TiBr3(ads) → TiBr2(ads) + Br(ads) on Al-terminated Al3Ti(110) by harmonic transition-state theory on optB88-vdW//rev-vdW-DF2 (remark: the same calculation in rev-vdW-DF2 missed its lab check on barriers; no saddle was found on the path) -> log10 of the reverse reaction rate per site in s⁻¹ at unit coverages and 300 °C 12.6
transfer of one hydrogen atom from adsorbed Mo(NH2)Br to the Mo/N-terminated β-Mo2N(001) surface to leave adsorbed Mo(NH)Br by harmonic transition-state theory on r2SCAN+rVV10//rev-vdW-DF2 (remark: the same calculation in rev-vdW-DF2 missed its lab check on barriers) -> log10 of the reverse reaction rate per site in s⁻¹ at unit coverages and 300 °C 1.4
fragmentation of adsorbed CHCHC into CHC and CH adspecies on Si-terminated t-MoSi2(112) by harmonic transition-state theory on rev-vdW-DF2 (remark: this method missed its lab check on barriers; the surface itself rearranges; a much lower path may exist) -> log10 of the reverse reaction rate per site in s⁻¹ at unit coverages and 300 °C -6.7
COOH(ads) → CO2(ads) + H(ads) on Si-terminated TaSi2(10-12) by harmonic transition-state theory on rev-vdW-DF2 (remark: this method missed its lab check on barriers; the surface itself rearranges) -> log10 of the reverse reaction rate per site in s⁻¹ at unit coverages and 300 °C 6.0
reaction Mo((CH3)3CN)2Cl2* + Al(CH3)3* → Mo((CH3)3CN)2Cl* + Al(CH3)3Cl* on Mo(110) by harmonic transition-state theory on rev-vdW-DF2 (remark: this method missed its lab check on barriers; a pose with a barely broken bond is lower; only an estimate, as no saddle converged) -> log10 of the reverse reaction rate per site in s⁻¹ at unit coverages and 300 °C 11.9
chlorine loss from adsorbed SiClI3 (SiClI3* → SiI3* + Cl*) on the Si/Ti-terminated C54-TiSi2(131) slab with bulk axes a < b < c by harmonic transition-state theory on r2SCAN+rVV10//rev-vdW-DF2 (remark: the same calculation in rev-vdW-DF2 missed its lab check on barriers; it probably has a faster way to split; only an estimate, as no saddle converged; a reactant or product has no intact minimum) -> log10 of the reverse reaction rate per site in s⁻¹ at unit coverages and 300 °C -2.6
SiH3* → SiH2* + H* on Rh(111) by harmonic transition-state theory on r2SCAN+rVV10//rev-vdW-DF2 (remark: the same calculation in rev-vdW-DF2 missed its lab check on barriers; a bond is so stretched that an adsorbate may be little more than its pieces; no saddle, as the path falls straight to the products; the slab's lower magnetic state isn't used; a reactant or product has no intact minimum; further bonds break past the saddle) -> log10 of the reverse reaction rate per site in s⁻¹ at unit coverages and 300 °C 6.4
H scission step BH2OC(CH3)(CHC(CH3)(O))* → BHOC(CH3)(CHC(CH3)(O))* + H* on the (0001) facet of Ru by harmonic transition-state theory on r2SCAN+rVV10//rev-vdW-DF2 (remark: the same calculation in rev-vdW-DF2 missed its lab check on barriers) -> log10 of the reverse reaction rate per site in s⁻¹ at unit coverages and 300 °C 10.2, log10 of the reactive sticking probability at 300 °C 0.0